Computed values

Compound, Theory, Ta-N bond length in the first product (bond formed by the reaction) [angstrom], Ta–N Mayer bond order in the first product (new bond), Hirshfeld charge of Ta in the first product [e], "H-N distance (new bond, second product) [angstrom]", MBO of the newly formed H–N bond in product 2
gas-phase protolysis Ta((CH3)3CN)(N(CH3)2)3 + (CH3)3CNH2 → Ta((CH3)3CNH)((CH3)3CN)(N(CH3)2)2 + HN(CH3)2, ωB97X-D3(BJ), 2.02, 1.06, 0.67, 1.01, 0.98